Computed values

compound	method	remark	result
film of Mg(10-10) on c-BN(110)	r2SCAN+rVV10 with HSE06 band edges	this method failed a lab check: a barrier's change between two metals on one substrate	electron Schottky barrier 2.38 eV; hole Schottky barrier 3.41 eV
Sc2O3(110) (bixbyite type)/Cd(0001) interface	r2SCAN+rVV10 with HSE06 band edges	-	electron Schottky barrier 2.31 eV
film of Hf3Ge2(111) on AlN(10-10)	r2SCAN+rVV10 with HSE06 band edges	this method failed a lab check: a barrier's change between two metals on one substrate	electron Schottky barrier 2.06 eV; hole Schottky barrier 3.58 eV
film of LaPb3(110) on cubic C(110), coincidence cell 2	r2SCAN+rVV10 with HSE06 band edges	this method failed a lab check: a barrier's change between two metals on one substrate	electron Schottky barrier 3.92 eV; hole Schottky barrier 1.38 eV
SrF2(110) (fluorite type)/Sn(100) interface	r2SCAN+rVV10 with HSE06 band edges	-	electron Schottky barrier 3.85 eV
film of Au(111) on Ca4Bi2O(001), coincidence cell 2	r2SCAN+rVV10 with HSE06 band edges	this method failed a lab check: a barrier's change between two metals on one substrate	electron Schottky barrier 0.757 eV; hole Schottky barrier 0.166 eV
film of TaO2(101) on ferroelectric orthorhombic ZrO2(210), coincidence cell 2	r2SCAN+rVV10 with HSE06 band edges	this method failed a lab check: a barrier's change between two metals on one substrate	electron Schottky barrier 1.07 eV; hole Schottky barrier 4.44 eV
film of δ-NbN(100) on YBO3(100)	r2SCAN+rVV10 with HSE06 band edges	this method failed a lab check: a barrier's change between two metals on one substrate	electron Schottky barrier 2.89 eV; hole Schottky barrier 4.23 eV
RuO2(110)/single-layer Sb2Te3	r2SCAN+rVV10 with HSE06 band edges	the sheet didn't stay whole; this method failed a lab check: a barrier's change between two contacts, against spectra	electron Schottky barrier 0.282 eV; hole Schottky barrier 0.452 eV
film of Pd(100) on orthorhombic BaTiO3(100)	r2SCAN+rVV10 with HSE06 band edges	this method failed a lab check: a barrier's change between two metals on one substrate	electron Schottky barrier 0.640 eV; hole Schottky barrier 2.88 eV
TiO2(110) (brookite structure)/CuAu(101) interface	r2SCAN+rVV10 with HSE06 band edges	-	electron Schottky barrier 0.491 eV
Co(0001) on BaO(001) (rock salt structure)	r2SCAN+rVV10 with HSE06 band edges	-	electron Schottky barrier 1.48 eV
film of FePd(100) on Mg2Ge(110), coincidence cell 2	r2SCAN+rVV10 with HSE06 band edges	this method failed a lab check: a barrier's change between two metals on one substrate	electron Schottky barrier 0.179 eV; hole Schottky barrier 0.242 eV
film of HoMg(111) on SrZn2P2(0001)	r2SCAN+rVV10 with HSE06 band edges	this method failed a lab check: a barrier's change between two metals on one substrate; 4f levels left out	electron Schottky barrier 0.746 eV; hole Schottky barrier 0.699 eV
film of Pb(111) on Li2O(111)	r2SCAN+rVV10 with HSE06 band edges	this method failed a lab check: a barrier's change between two metals on one substrate	electron Schottky barrier 4.70 eV; hole Schottky barrier 1.97 eV
film of tetragonal MoO2(100) on MgGeP2(100)	r2SCAN+rVV10 with HSE06 band edges	this method failed a lab check: a barrier's change between two metals on one substrate	electron Schottky barrier 1.08 eV; hole Schottky barrier 1.01 eV